Calculated properties

PET-MAD-S 1.6 (machine-learned potential) gives LaLuP2 [P4/mmm] a V/N of 24.4 Å³/atom.